At the r²SCAN level, triclinic As2 P1 Sr1 [P-1, no. 2] shows an average volume per atom of 24.4 Å³ per atom.
According to r²SCAN, orthorhombic Nd2 S3 [Pnma, no. 62] has an average volume per atom of 23.9 Å³ per atom.
At the r²SCAN level, trigonal Se [P3121] shows a mass density of 4.48 g/cm^3, a decomposition energy (negative if stable) of 0 meV/atom and an energy of cohesion of 2.53 eV per atom. In the lab, it shows a density of 4.82 g/cm³ (hexagonal-rhombohedral (grey, metallic)) and a cohesive energy of 227.2 kJ/mol, or 2.355 eV per atom (standard enthalpy of atomization).
At the G0W0@r2SCAN level, L12 TiPt3 shows a G0W0 electron lifetime at 2 eV of 2.39 fs, a G0W0 electron inelastic scattering length at 2 eV of 1.3 nm, a G0W0 electron inelastic scattering length at 5 eV of 1.3 nm, a G0W0 hole lifetime at 2 eV of 10.2 fs and an inelastic mean free path (IMFP) of 2 eV holes from G₀W₀ of 4.6 nm.
According to r²SCAN, Y3Ni2Cu9 [Immm] has a total magnetic moment per atom of 0.00 μB/atom.
At the r2SCAN+U level, rhombohedral I1 Na1 Ni2 O6 [R3, no. 146] shows a G of 62 GPa and a Young modulus of 160 GPa.
At the r2SCAN+rVV10 level, rhombohedral Li3 Tb5 Te8 [R-3m, no. 166] (remark: 4f moments left out) shows a total magnetic moment per atom of 0.00 μB/atom.
At the r2SCAN, without spin-orbit coupling, averaged at 300 K, over all directions level, BaTe3O7 [P21/c] shows a mean hole effective mass m_h* of 15.17 m_e.
According to r2SCAN+rVV10, monoclinic Na1 Si1 [C2/c, no. 15] has a total magnetic moment per atom of 0.00 μB/atom.
At the r²SCAN level, Ge3Si [P-4m2] shows a G of 60 GPa and a Young modulus of 142 GPa.
According to r2SCAN+U, monoclinic Fe1 O10 P2 Ti2 [P21/c, no. 14] (remark: the magnetic order is undecided) has a site magnetic moment (max.) of 3.49 μB, a volume magnetization μ_0M of 0.27 T and a ferromagnetic stabilization energy relative to the lowest competing magnetic order of 0.0 meV per magnetic atom.
According to HSE06, tetragonal ordered Mg0.5Cd0.5Se [P-4m2, no. 115] (temperature: 300) has a HSE06 BTE lattice thermal conductivity κ_L in the best-conducting direction at 300 K of 8.70 W m-1 K-1, an orientation-averaged phonon thermal conductivity at 300 K excluding phonon-isotope scattering (BTE with the HSE06 hybrid functional) of 8.51 W m-1 K-1, a 4ph share of the total scattering rate of heat-carrying phonons at 300 K (HSE06 phonon BTE) of 19.2 %, a phonon mean free path at 50% cumulative lattice thermal conductivity at 300 K (BTE, HSE06) of 95.3 nm, a κ_ph(300 K) along a from HSE06 Boltzmann transport calculations of 8.70 W m-1 K-1 and a phononic thermal conductivity κ_ph parallel to the crystallographic b axis at 300 K from the BTE at the HSE06 level of 8.70 W m-1 K-1.
According to r²SCAN, cubic Ac1 Al1 O3 [Pm-3m, no. 221] has an E_form of -3.61 eV per atom.
According to r²SCAN, hexagonal As3 Ba5 [P63/mcm, no. 193] has an average volume per atom of 37.8 Å³ per atom.
At the r2SCAN+rVV10 level, 1T-NbTe2 shows an E_form of -0.51 eV per atom.
According to r2SCAN's bands fitted to HSE06's (with spin-orbit coupling), rhombohedral ordered MgSe0.2S0.8 [R-3m, no. 166] (temperature: 900, bands: hse06, doping: 19) has a band gap (+) or band overlap (−) of the band structure used, in HSE06 with SOC of 2.78 eV.